reduced-density amorphous InGaZnO4 (ρ = 5.24 g cm⁻³), In atom (bonded to 5 O at 2.09 to 2.22 Å), quenched structure 4, no defects by r2SCAN with semicore states (remark: such values missed their lab check, which had only other elements; a learned potential made the glass) → ¹¹⁵In nuclear quadrupole coupling constant (C_Q) 242 MHz
amorphous oxide with a metal composition of In:Ga:Zn = 3:1:1, In atom (bonded to 5 O at 2.06 to 2.24 Å), quenched structure 1, no defects by HSE06 on r2SCAN geometries (remark: such values missed their lab check, which had only other elements; a learned potential made the glass) → ¹¹⁵In nuclear quadrupole coupling constant (C_Q) 120 MHz
amorphous In-Zn oxide (In:Zn = 1:5), In atom (bonded to 5 O; 3.71 Å from the defect) at an O vacancy holding two H (charge 0; as two H on metals; the missing O was bonded to 3 In; nearest metals In at 2.0 Å, In at 2.3 Å, In at 2.8 Å, Zn at 3.5 Å and Zn at 3.6 Å) by HSE06 on r2SCAN geometries (remark: such values missed their lab check, which had only other elements; a learned potential made the glass) → ¹¹⁵In nuclear quadrupole coupling constant (C_Q) -209 MHz
amorphous oxide with a metal composition of In:Ga:Zn = 10:1:1, In atom (bonded to 6 O; 3.91 Å from the defect) at interstitial H (charge +1; as a hydroxyl; nearest metals In at 2.5 Å, In at 2.7 Å, Ga at 2.7 Å, In at 2.8 Å and In at 2.9 Å) by LAK on r2SCAN geometries (remark: such values missed their lab check, which had only other elements; a learned potential made the glass; includes a lasting rearrangement of the glass) → ¹¹⁵In nuclear quadrupole coupling constant (C_Q) 141 MHz
a-In2O3, In atom (bonded to 4 O; to 5 O without the defect; 3.29 Å from the defect) at interstitial H (charge +1; as a hydroxyl; nearest metals In at 2.7 Å, In at 2.8 Å, In at 3.1 Å, In at 3.2 Å and In at 3.2 Å) by HSE06 on r2SCAN geometries (remark: such values missed their lab check, which had only other elements; a learned potential made the glass; includes a lasting rearrangement of the glass) → ¹¹⁵In nuclear quadrupole coupling constant (C_Q) -244 MHz
amorphous In-Ga-Zn oxide (In:Ga:Zn = 1:3:2), In atom (bonded to 6 O; to 5 O without the defect; 2.30 Å from the defect) at an O vacancy (charge +2; the missing O was bonded to 2 In, 1 Ga and 1 Zn; nearest metals Ga at 2.1 Å, In at 2.3 Å, Zn at 2.5 Å, In at 2.7 Å and Ga at 3.6 Å) by r2SCAN meta-GGA (remark: such values missed their lab check, which had only other elements; a learned potential made the glass; includes a lasting rearrangement of the glass; the sign means little, as η is near 1) → ¹¹⁵In nuclear quadrupole coupling constant (C_Q) -249 MHz, electric-field-gradient (EFG) asymmetry η 0.96
amorphous In-Zn-O with In:Zn = 2:1, In atom (bonded to 5 O; 3.16 Å from the defect) at an O vacancy holding one H (charge -1; as H on metal; the missing O was bonded to 3 In and 1 Zn; nearest metals In at 1.8 Å, In at 2.0 Å, Zn at 2.1 Å, In at 3.2 Å and In at 3.4 Å) by r2SCAN meta-GGA (remark: such values missed their lab check, which had only other elements; a learned potential made the glass; it may ionize in a larger cell; metals trap two of the electrons, and in HSE06 such forms are almost never as stable as charge +1; includes a lasting rearrangement of the glass; the sign means little, as η is near 1) → ¹¹⁵In nuclear quadrupole coupling constant (C_Q) -321 MHz, electric-field-gradient (EFG) asymmetry η 0.99
amorphous In-Ga-Zn oxide (In:Ga:Zn = 3:1:2), In atom (bonded to 5 O; 3.38 Å from the defect) at an O vacancy (charge +2; the missing O was bonded to 3 In and 1 Zn; nearest metals In at 2.4 Å, In at 2.4 Å, In at 2.4 Å, Zn at 2.9 Å and In at 3.2 Å) by r2SCAN meta-GGA (remark: such values missed their lab check, which had only other elements; a learned potential made the glass) → ¹¹⁵In nuclear quadrupole coupling constant (C_Q) 158 MHz, electric-field-gradient (EFG) asymmetry η 0.47